Computed values

We ran HSE12s+SOC on the Ga2AsBi(110) surface (I-42d, tetragonal) (6.4 Å film) and found that its calculated E_g^dir is 0.577 eV.

When neutral interstitial As (As_i) in Ga7P3As3Sb (Cm, monoclinic) (42-atom cell) is calculated with r²SCAN, the largest displacement of a host atom is 1.248 Å.

We ran HSE06 on HoCo2Si2 (I4/mmm, tetragonal) and found that its magnetic moment is 0.81 Bohr magnetons per atom.

When the (110) surface of YScIrNi (F-43m) (4.6 Å film) is calculated with HISS (remark: doubtful: it includes the strain energy of another functional's geometry), the surface formation energy is 1.26 J/m².